DFT results

r²SCAN+rVV10 gives Sr$_3$Sc$_2$Bi$_4$ (C2/m, monoclinic) an average atomic basin volume of strontium from Bader analysis of 21.9 Å³, an average atomic basin volume of scandium from Bader analysis of 14.8 Å³ and an average atomic basin volume of bismuth from Bader analysis of 54.1 Å³. r2SCAN gives Nb$_4$C$_2$AsS (P$\bar{6}$m2, hexagonal) an average atomic basin volume of niobium from Bader analysis of 12.4 Å³, an average atomic basin volume of carbon from Bader analysis of 11.8 Å³, an average atomic basin volume of arsenic from Bader analysis of 20.5 Å³ and an average atomic basin volume of sulfur from Bader analysis of 19.1 Å³. r²SCAN+rVV10 predicts that RbPtPaTe$_3$ (Cmcm, orthorhombic) has an average atomic basin volume of rubidium from Bader analysis of 27.7 Å³, an average atomic basin volume of platinum from Bader analysis of 25.3 Å³, an average atomic basin volume of protactinium from Bader analysis of 21.3 Å³ and an average atomic basin volume of tellurium from Bader analysis of 38.7 Å³. r2SCAN predicts that Ni$_3$In$_2$Sn (P6/mmm, hexagonal) has an average atomic basin volume of nickel from Bader analysis of 13.4 Å³, an average atomic basin volume of indium from Bader analysis of 19.6 Å³ and an average atomic basin volume of tin from Bader analysis of 22.5 Å³. r²SCAN+U+rVV10 predicts that MgV$_6$O$_5$F$_{19}$ (P1, triclinic) has an average atomic basin volume of magnesium from Bader analysis of 4.9 Å³, an average atomic basin volume of vanadium from Bader analysis of 6.5 Å³, an average atomic basin volume of oxygen from Bader analysis of 14.1 Å³ and an average atomic basin volume of fluorine from Bader analysis of 14.1 Å³. r²SCAN+rVV10 predicts that BaLa$_5$Se$_8$ (I$\bar{4}$, tetragonal) has an average atomic basin volume of barium from Bader analysis of 24.6 Å³, an average atomic basin volume of lanthanum from Bader analysis of 21.9 Å³ and an average atomic basin volume of selenium from Bader analysis of 31.1 Å³. r2SCAN predicts that MoNi$_6$Cu (P4/mmm, tetragonal) has an average atomic basin volume of molybdenum from Bader analysis of 12.5 Å³, an average atomic basin volume of nickel from Bader analysis of 10.9 Å³ and an average atomic basin volume of copper from Bader analysis of 10.8 Å³. r2SCAN gives Ti$_2$Ru$_3$As$_2$ (R3m, rhombohedral) an average atomic basin volume of titanium from Bader analysis of 9.7 Å³, an average atomic basin volume of ruthenium from Bader analysis of 16.8 Å³ and an average atomic basin volume of arsenic from Bader analysis of 17.7 Å³. r2SCAN gives TiMnGe (Pnma, orthorhombic) an average atomic basin volume of titanium from Bader analysis of 11.2 Å³, an average atomic basin volume of manganese from Bader analysis of 13.6 Å³ and an average atomic basin volume of germanium from Bader analysis of 20.5 Å³. r2SCAN predicts that Ag$_5$In (Cmmm, orthorhombic) has an average atomic basin volume of silver from Bader analysis of 18.0 Å³ and an average atomic basin volume of indium from Bader analysis of 18.3 Å³. r2SCAN predicts that La$_2$MnIr$_3$Ge$_4$ (P$\bar{4}$m2, tetragonal) has an average atomic basin volume of lanthanum from Bader analysis of 20.6 Å³, an average atomic basin volume of manganese from Bader analysis of 13.7 Å³, an average atomic basin volume of iridium from Bader analysis of 23.2 Å³ and an average atomic basin volume of germanium from Bader analysis of 16.4 Å³. r2SCAN gives Mo4Ir5Zn (P4/mmm) an average atomic basin volume of molybdenum from Bader analysis of 12.5 Å³, an average atomic basin volume of iridium from Bader analysis of 17.0 Å³ and an average atomic basin volume of zinc from Bader analysis of 10.3 Å³.